Calculated properties

* NaCdAs in P4/nmm, type: half-Heusler: the RPA on a second structure type (on r2SCAN's orbitals) relative energy ΔE of the half-Heusler structure (RPA) 29 meV atom⁻¹, abs(ΔE<sub>RPA</sub>) relative to the half-Heusler phase 29 meV atom⁻¹